Simulation summary

Compound  Functional  Remark  Result
YSb/6H-SiC (0001̄) Schottky junction  DFT-r2SCAN  -  energy per unit interface area 1.72 J/m2
PtCoO₂ (0001) [R3̄m]/LaCuOS (001) [P4/nmm]  r2SCAN+rVV10 with HSE06 band edges  this method failed a lab check: a barrier's change between two metals on one substrate  E_c − E_F at the interface 1.77 eV; E_F − E_v at the interface 1.09 eV
Cu₂O (111) [Pn3̄m]/AlGaN₂ (010) [Pmc2₁] [wurtzite (10-10)]  r2SCAN+rVV10 with HSE06 band edges  -  valence band offset E_v(Cu₂O) − E_v(AlGaN₂) 1.28 eV; conduction band offset E_c(Cu₂O) − E_c(AlGaN₂) -1.15 eV
IrGe (101) [Pnma] on top of InSe (0001) [R3m]  r2SCAN+rVV10  this method failed a lab check: work of separation  work of separation 0.38 J/m2